DFT results

Q: What does r2SCAN give for SrFeZnGa2 in P4/mmm?
A: The Sr-4d N(EF) per eV per Sr atom is 0.28, the Fe-3d N(EF) per eV per Fe atom is 0.092, the Zn-3d N(EF) per eV per Zn atom is 0.004, the Ga-4s N(EF) per eV per Ga atom is 0.004 and the Ga-4p N(EF) per eV per Ga atom is 0.086.

Q: What does r2SCAN give for GaNi2Y in Pmma, orthorhombic?
A: The Y-4d N(EF) per eV per Y atom is 0.43, the Ni-3d N(EF) per eV per Ni atom is 0.48, the Ga-4s N(EF) per eV per Ga atom is 0.033 and the Ga-4p N(EF) per eV per Ga atom is 0.33.

Task: estimate the r2SCAN result for Cu3Mn3Te8 in R-3m.
Answer: Cu-3d N(EF) per eV per Cu atom 0.33, Mn-3d N(EF) per eV per Mn atom 0.33, Te-5s N(EF) per eV per Te atom 0.017 and Te-5p N(EF) per eV per Te atom 0.69

Task: estimate the r2SCAN result for Pt6Ni5W in Immm, orthorhombic.
Answer: W-5d N(EF) per eV per W atom 0.37, Ni-3d N(EF) per eV per Ni atom 0.87 and Pt-5d N(EF) per eV per Pt atom 0.44

Task: estimate the r2SCAN result for AlTiY2N in P4/mmm, tetragonal.
Answer: Y-4d N(EF) per eV per Y atom 0.50, Ti-3d N(EF) per eV per Ti atom 0.56, Al-3p N(EF) per eV per Al atom 0.13 and N-2p N(EF) per eV per N atom 0.015

Task: estimate the r2SCAN result for CaInGa2 in P4/mmm.
Answer: Ca-3d N(EF) per eV per Ca atom 0.35, In-5s N(EF) per eV per In atom 0.062, In-5p N(EF) per eV per In atom 0.26, Ga-4s N(EF) per eV per Ga atom 0.080 and Ga-4p N(EF) per eV per Ga atom 0.32

Task: estimate the r2SCAN result for Ni15MnSb4 in P4/mmm, tetragonal.
Answer: Mn-3d N(EF) per eV per Mn atom 0.14, Ni-3d N(EF) per eV per Ni atom 0.73, Sb-5s N(EF) per eV per Sb atom 0.021 and Sb-5p N(EF) per eV per Sb atom 0.45

Q: What does r²SCAN+rVV10 give for Bi5ZnLa8 in I-4, tetragonal?
A: The La-5d N(EF) per eV per La atom is 1.36, the La-4f N(EF) per eV per La atom is 0.12, the Zn-3d N(EF) per eV per Zn atom is 0.026, the Bi-6s N(EF) per eV per Bi atom is 0.012 and the Bi-6p N(EF) per eV per Bi atom is 0.13.

Q: What does r²SCAN+rVV10 give for GeV4Te8 in F-43m, cubic?
A: The Ge-4s N(EF) per eV per Ge atom is 0.17, the Ge-4p N(EF) per eV per Ge atom is 0.41, the V-3d N(EF) per eV per V atom is 2.63, the Te-5s N(EF) per eV per Te atom is 0.030 and the Te-5p N(EF) per eV per Te atom is 0.25.

Task: estimate the r2SCAN result for RuFeTiHf in P4mm, tetragonal.
Answer: Hf-5d N(EF) per eV per Hf atom 0.22, Ti-3d N(EF) per eV per Ti atom 0.27, Fe-3d N(EF) per eV per Fe atom 0.23 and Ru-4d N(EF) per eV per Ru atom 0.12

Q: What does r2SCAN give for GaRh5Ta2 in Pbam, orthorhombic?
A: The Ta-5d N(EF) per eV per Ta atom is 0.15, the Rh-4d N(EF) per eV per Rh atom is 0.10, the Ga-4s N(EF) per eV per Ga atom is 0.018 and the Ga-4p N(EF) per eV per Ga atom is 0.073.

Task: estimate the r2SCAN result for Al3Y2 in Fdd2, orthorhombic.
Answer: Y-4d N(EF) per eV per Y atom 1.16 and Al-3p N(EF) per eV per Al atom 0.32

Q: What does r2SCAN give for AlZn2Sc3 in P4/mmm, tetragonal?
A: The Sc-3d N(EF) per eV per Sc atom is 1.14, the Zn-3d N(EF) per eV per Zn atom is 0.025 and the Al-3p N(EF) per eV per Al atom is 0.21.

Task: estimate the r2SCAN result for RuZr3Sc3Te2 in P-62m, hexagonal.
Answer: Sc-3d N(EF) per eV per Sc atom 0.87, Zr-4d N(EF) per eV per Zr atom 1.21, Ru-4d N(EF) per eV per Ru atom 0.61, Te-5s N(EF) per eV per Te atom 0.006 and Te-5p N(EF) per eV per Te atom 0.074

Q: What does r2SCAN give for InRh4La2Ge3 in P-4m2, tetragonal?
A: The Ge-4p N(EF) per eV per Ge atom is 0.48.

Q: What does r2SCAN give for FePd5Al2 in Pbam?
A: The Fe-3d N(EF) per eV per Fe atom is 0.85, the Pd-4d N(EF) per eV per Pd atom is 0.18 and the Al-3p N(EF) per eV per Al atom is 0.22.

Q: What does r2SCAN give for AlAuMg2 in P63/mmc, hexagonal?
A: The Au-5d N(EF) per eV per Au atom is 0.060 and the Al-3p N(EF) per eV per Al atom is 0.44.

Task: estimate the r2SCAN result for Al3Ag3Ca in P21/m, monoclinic.
Answer: Ca-3d N(EF) per eV per Ca atom 0.37, Ag-4d N(EF) per eV per Ag atom 0.046 and Al-3p N(EF) per eV per Al atom 0.34

Task: estimate the r²SCAN+rVV10 result for NpHTeI in R3m, rhombohedral.
Answer: Np-6d N(EF) per eV per Np atom 0.10, Np-5f N(EF) per eV per Np atom 1.16, H-1s N(EF) per eV per H atom 0.007, Te-5s N(EF) per eV per Te atom 0.006, Te-5p N(EF) per eV per Te atom 0.31 and I-5p N(EF) per eV per I atom 0.12

Q: What does r²SCAN+rVV10 give for VBaP in P4/nmm, tetragonal?
A: The Ba-5d N(EF) per eV per Ba atom is 0.19, the V-3d N(EF) per eV per V atom is 0.21 and the P-3p N(EF) per eV per P atom is 0.019.

Q: What does r2SCAN give for Zn16AgMg2 in R3m, rhombohedral?
A: The Ag-4d N(EF) per eV per Ag atom is 0.037 and the Zn-3d N(EF) per eV per Zn atom is 0.007.

Task: estimate the r2SCAN result for Cu2EuSi2 in I4/mmm, tetragonal.
Answer: Eu-5d N(EF) per eV per Eu atom 0.44, Eu-4f N(EF) per eV per Eu atom 1.41, Cu-3d N(EF) per eV per Cu atom 0.11 and Si-3p N(EF) per eV per Si atom 0.31

Q: What does r2SCAN give for PdCeSb2 in P4/nmm, tetragonal?
A: The Ce-5d N(EF) per eV per Ce atom is 0.53, the Ce-4f N(EF) per eV per Ce atom is 1.04, the Pd-4d N(EF) per eV per Pd atom is 0.42, the Sb-5s N(EF) per eV per Sb atom is 0.022 and the Sb-5p N(EF) per eV per Sb atom is 0.46.

Task: estimate the r2SCAN result for CaAu2Zn2 in I4/mmm.
Answer: Ca-3d N(EF) per eV per Ca atom 0.53, Au-5d N(EF) per eV per Au atom 0.055 and Zn-3d N(EF) per eV per Zn atom 0.005